crystal & space group & system & functional & volume per atom [Å³ per atom] \\
\hline
MnNiF$_{4}$ & Cmmm, orthorhombic & +0.75% (100) biaxial strain & MACE-MPA-0 (machine-learned potential) & 13.0 \\